Compound, Symmetry, Theory, Remark, Result
monoclinic YAg2O4, #15, DFT-r2SCAN, -, net magnetic moment 0.00 μB/atom
trigonal KMnCrCl6, #163, r2SCAN+U+rVV10, -, effective density of valence states at 300 K 5.7e+20 per cm³; distance to the next valence band of its spin 0.00 eV; distance to the valence top of the other spin 1.05 eV
tetragonal Sc3Co2Pt, #123, DFT-r2SCAN, -, unscreened plasma energy of free electrons 5.07 eV; least unscreened plasma energy over polarisations 4.55 eV; lowest plasmon 13.03 eV; sunlight absorbed by an opaque piece 47 %; daylight through a 10 nm film 30 %; width of hyperbolic range 0.00 eV
rhombohedral C6H12PN3S, #160, r2SCAN+rVV10, -, mean electron effective mass 1.00 m_e
hexagonal SrSn3O4, #190, DFT-r2SCAN, -, elastic constant (C11) 57.2 GPa; elastic constant (C12) 36.2 GPa; elastic constant (C13) 21.6 GPa; elastic constant (C33) 137 GPa; elastic constant (C44) 35.0 GPa
Co5Ni6Rh, Cmmm, DFT-r2SCAN, -, states at the Fermi level per eV per atom of its element (Co 3d) 0.72; states at the Fermi level per eV per atom of its element (Ni 3d) 0.47; states at the Fermi level per eV per atom of its element (Rh 4d) 0.64
hexagonal BaMg6Au4, #187, DFT-r2SCAN, -, bulk modulus 62 GPa
monoclinic Sc2Zr3Sn4, #14, DFT-r2SCAN, -, resistivity times mean free path along worst axis 39.8 ×10⁻¹⁶ Ω m²
Sr2YPtO6, Fm-3m, DFT-r2SCAN, -, reflectance (450 nm) 12 %; reflectance (550 nm) 10 %; reflectance (633 nm) 12 %; reflectance (650 nm) 12 %
tetragonal ordered CaPt2In0.5Ga1.5, #115, DFT-r2SCAN, -, quadrupole coupling size (In) 144 MHz; highest NQR line (In) 24.0 MHz
BaNiIn4, Cmcm, DFT-r2SCAN, -, unscreened plasma energy of free electrons 4.50 eV; least unscreened plasma energy over polarisations 3.49 eV; lowest plasmon 11.22 eV; plasmonic quality −ε1/ε2 at 633 nm 0.60; sunlight absorbed by an opaque piece 32 %; daylight through a 10 nm film 24 %
monoclinic Rb2MgU2S6, #12, r2SCAN+rVV10, -, states at Fermi level with spin-orbit coupling 0.22 per eV per atom
monoclinic LaMg3Ir, #11, DFT-r2SCAN, -, reflectance (450 nm) 57 %; reflectance (550 nm) 59 %; reflectance (633 nm) 62 %; reflectance (650 nm) 62 %
BaNb2O6, Pbam, r2SCAN shifted to the HSE06 gap, -, refractive index at 589 nm (along a) 2.14; refractive index at 589 nm (along b) 2.18; refractive index at 589 nm (along c) 2.31
orthorhombic Sc5MgIn2, #38, DFT-r2SCAN, -, elastic constant (C44) 39.1 GPa; elastic constant (C55) 27.7 GPa; elastic constant (C66) 49.5 GPa
orthorhombic Rb3ScAs2, #72, r2SCAN+rVV10, -, field gradient Vzz (Sc) -2.68 ×10²¹ V/m²; field gradient's asymmetry (Sc) 0.34; quadrupole coupling size (Sc) 14.3 MHz; highest NQR line (Sc) 3.02 MHz; field gradient Vzz (As) 4.52 ×10²¹ V/m²; field gradient's asymmetry (As) 0.23
tetragonal CaMg2In2, #139, DFT-r2SCAN, elastically unstable, elastic constant (C11) 32.3 GPa; elastic constant (C12) 55.5 GPa; elastic constant (C13) 25.9 GPa; elastic constant (C33) 93.1 GPa; elastic constant (C44) 29.3 GPa; elastic constant (C66) 26.6 GPa
α-Bi4(P2Se6)3, -, r2SCAN+rVV10, -, formation energy -0.25 eV/atom
monoclinic Ca3Pu2TaN6, #12, DFT-r2SCAN, -, net magnetic moment 0.75 μB/atom
monoclinic Sr3Mg7Zn4, #12, DFT-r2SCAN, -, mean Bader charge (Sr) 1.27 e; mean Bader charge (Mg) 0.91 e; mean Bader charge (Zn) -2.55 e
orthorhombic MnPt2Zn2, #65, DFT-r2SCAN, -, field gradient Vzz (Mn) -2.37 ×10²¹ V/m²; field gradient's asymmetry (Mn) 0.80; quadrupole coupling size (Mn) 18.9 MHz; highest NQR line (Mn) 5.17 MHz; field gradient Vzz (Zn) -3.28 ×10²¹ V/m²; field gradient's asymmetry (Zn) 0.84
V2Fe3Si, P63/mmc, DFT-r2SCAN, -, interband ε2 (0.5 eV) 86; interband ε2 (0.75 eV) 63; interband ε2 (1 eV) 50; interband ε2 (1.25 eV) 37; interband ε2 (1.5 eV) 31; interband ε2 (2 eV) 27
tetragonal BaCaAsF, #129, r2SCAN+rVV10, -, bulk over shear modulus 2.25; longitudinal sound speed 3.81 km/s; transverse sound speed 2.01 km/s; mean sound speed 2.25 km/s; Debye temperature 226 K; minimum lattice thermal conductivity 0.49 W/(m K)
La5Sn2Si, Pbam, DFT-r2SCAN, -, volume 33.3 Å³/atom